Computed values

| compound | space group | case | theory | result |
|---|---|---|---|---|
| trigonal In3As2Sb | P3m1 | [11-20] axis strained uniaxially by -0.75% | PBEsol | volume per atom 30 Å^3/atom |
| tetragonal Hf4Sr2PbBaO12 | I4/mmm | under 5 GPa pressure | PBE | calculated energy gap 3.6 eV |